{"formula": "tetragonal InAl₂BN₄", "sg": "P4̄2m", "case": "scandium-for-indium substitution, 1 of 8 replaced", "xc": "r2SCAN+D3(BJ)-ATM", "remark": "doubtful: it includes the strain energy of another functional's geometry", "substitution energy E_sub [eV]": -3.1}
{"formula": "Ni2Au2In", "sg": "C2/c", "case": "Hg substituting for Au (next to 2 Au, 2 In and 6 Ni), 1 in 12", "xc": "mBEEF", "remark": "doubtful: it includes the strain energy of another functional's geometry", "substitution energy E_sub [eV]": 0.4}
{"formula": "rhombohedral La₂Ru₃Ni", "sg": "R3̄m", "case": "strontium-for-lanthanum substitution, 1 of 8 replaced", "xc": "BEEF-vdW", "remark": "doubtful: it includes the strain energy of another functional's geometry", "substitution energy E_sub [eV]": 1.3}
{"formula": "monoclinic ordered Hf₀.₅Ti₀.₅Ge₂", "sg": "C2/m", "case": "tantalum-for-titanium substitution, 1 of 6 replaced", "xc": "r2SCAN", "substitution energy E_sub [eV]": 0.3}
{"formula": "monoclinic InVO4", "sg": "C2/m", "case": "Hf substituting for In (site 2 of 2), 1 in 4", "xc": "r2SCAN+D3(BJ)-ATM", "substitution energy E_sub [eV]": -4.6}
{"formula": "hexagonal Ni₂Ge", "sg": "P6̄2m", "case": "arsenic-for-germanium substitution (site 1 of 2), 1 of 9 replaced", "xc": "SCAN+rVV10", "remark": "doubtful: it includes the strain energy of another functional's geometry", "substitution energy E_sub [eV]": 0.1}
{"formula": "monoclinic Ca₂Cu₇Al₃", "sg": "P2/m", "case": "silicon-for-aluminum substitution (next to 2 Al and 6 Cu), 1 of 6 replaced", "xc": "PET-OMat-S (machine-learned potential)", "substitution energy E_sub [eV]": 0.0}
{"formula": "rhombohedral As₈Se₃", "sg": "R3̄m", "case": "sulfur-for-selenium substitution (6-fold site), 1 of 12 replaced", "xc": "rVV10", "substitution energy E_sub [eV]": -0.2}